DFT results

| crystal | space group | case | functional | remark | result |
|---|---|---|---|---|---|
| MgCd2Zn2O5 | R3m | -2% biaxial strain in the (10-10) plane | SevenNet-0+D3(BJ) (machine-learned potential) | without LO-TO splitting | highest phonon wavenumber at q = 0 (without LO–TO splitting) 589 cm^-1 |
| orthorhombic Ga₂B₃As₃Sb₂ | Imm2, #44 | at 16 GPa | PBEsol | - | average volume per atom 16.3 Å3/atom |
| NaK2F3 | I4/mmm | - | PBEsol | - | lowest q = 0 optical phonon frequency ν_opt (minus sign if imaginary) -37.00 cm^-1; one-third of the trace of the high-frequency dielectric tensor 1.996; directionally averaged long-wavelength refractive index 1.413; optical birefringence (extraordinary minus ordinary) -0.004 |
| hexagonal Ca₃Ag | P-6m2, #187 | - | HSE06 | - | average volume per atom 37.2 Å3/atom |